DFT results

At the r2SCAN+rVV10 level, C3 Sb4 (space group P321) shows a density of 5.42 g/cc, a formation energy ΔEcp relative to the most competing phases of 30 meV/atom, a cohesive energy Ec of 4.87 eV atom⁻¹ and a DOS(EF) of 0.07 per eV per atom.
At the r2SCAN+U level, BiWO4 (space group C2/m) shows a density of 9.39 g/cc, a formation energy ΔEcp relative to the most competing phases of 108 meV/atom and a DOS(EF) of 0.09 per eV per atom.
At the r²SCAN level, Rh4SbTe3 (space group Pm) shows a density of 9.23 g/cc, a formation energy ΔEcp relative to the most competing phases of 64 meV/atom, a cohesive energy Ec of 4.25 eV atom⁻¹ and a DOS(EF) of 0.41 per eV per atom.
At the r2SCAN+rVV10 level, C2 La1 Sc1 (space group C2/m) shows a density of 4.53 g/cc, a formation energy ΔEcp relative to the most competing phases of 72 meV/atom, a cohesive energy Ec of 6.36 eV atom⁻¹ and a DOS(EF) of 0.34 per eV per atom.
At the r²SCAN level, Cr2 Ir3 Ti1 (space group I4_1/amd) shows a density of 14.34 g/cc, a formation energy ΔEcp relative to the most competing phases of 125 meV/atom, a cohesive energy Ec of 5.90 eV atom⁻¹ and a DOS(EF) of 0.81 per eV per atom.
According to r2SCAN+U, La2 Ni1 O5 (space group P2_1/c) has a density of 6.63 g/cc, a formation energy ΔEcp relative to the most competing phases of 64 meV/atom and a DOS(EF) of 0.29 per eV per atom.
At the r²SCAN level, Ir1 O6 W1 (space group R-3) shows a density of 7.48 g/cc, a cohesive energy Ec of 5.42 eV atom⁻¹ and a DOS(EF) of 0.133 per eV per atom.
According to r²SCAN, Cr3 Cs2 H12 K1 (space group Pmna) has a density of 3.16 g/cc, a formation energy ΔEcp relative to the most competing phases of 32 meV/atom and a cohesive energy Ec of 2.41 eV atom⁻¹.